DFT results

monoclinic HfO2 (space group P21/c), Sr on Hf's site, net spin 1 μB at charge -1 and 0 μB at charge -2 | HISS (remark: one charge is never the lowest (negative U); such values missed their lab check) | vertical luminescence energy for conduction-band electron capture, initial defect charge -1: 3.24 eV | E_opt (vertical), electron photoionization to the conduction band from charge -2: 6.44 eV